Formula  Space group  System  Functional  Result
RbAgF$_2$ (10$\bar{1}$0)  R$\bar{3}$m  4.7 Å thick film  HSE06  calculated smallest valence-to-conduction band gap at the same k-point 3.526 eV
Sc$_6$As$_5$Te  C2/m  neutral Te antisite on the Sc site (site 2 of 2), 36 atoms/cell  MS1  electronic DOS in a window of about ±0.4 eV centered on the Fermi energy 0.279 states/eV per atom
YbNiC$_2$ (010)  Amm2  4.5 Å thick film  PBEsol  average nearest-neighbor distance 1.731 angstrom
CaPt4Ga6  P-6m2  -  vdW-DF-cx  electronic DOS in a window of about ±0.4 eV centered on the Fermi energy 0.370 states/eV per atom